First-principles data

Calculations on a Zn atom (bonded to 3 O and 1 H; to 4 O without the defect; 1.71 Å from the defect) at interstitial H (charge -1; as H on metal; nearest metals Zn at 1.6 Å, Zn at 1.7 Å, Zn at 2.5 Å, Zn at 2.9 Å and Zn at 3.1 Å) in amorphous InGaZnO4 of low density (5.53 g/cm³) with LAK on r2SCAN geometries (remark: such values missed their lab check; a learned potential made the glass; usually not the lowest form at this charge; includes a lasting rearrangement of the glass) yield a ⁶⁷Zn NMR quadrupolar coupling parameter C_Q of 14.4 MHz.